Calculated properties

| Crystal | System | Functional | Remark | Thermodynamically stable charge state for EF at the In0.5Ga0.5As valence band maximum [e] | Most stable defect charge when the Fermi energy is at the bottom of the In0.5Ga0.5As conduction band [e] |
|---|---|---|---|---|---|
| As substituting for Ga near the interface between Al2O3 and As-terminated In0.5Ga0.5As(001) | 2.3 Å into the In0.5Ga0.5As from its upper (001) interface with Al2O3, arsenic-terminated (interface 1) | HSE06 | one site in one model; shallow levels aren't counted | 2 | 0.00 |